compound, system, theory, remark, solution energy (taking up wurtzite ZnO and giving off monoclinic HfO2) [eV per Zn]
a free-standing (001) film of 6 cation layers cut from polar orthorhombic (Pca21) Hf0.5Zr0.5O2, "polar axis c, Hf and Zr in alternate planes, 1×2 cell, with 2 × (OH⁻ added on the positive face and H⁺ added on the negative face), doped with 1 Zn for Hf and 1 O vacancy per 53 Å² cell, dopants in the outermost cation layer at the polarization's positive face", r2SCAN on r2SCAN+rVV10 geometries, not checked against measurements; the doped film is only metastable, 0.320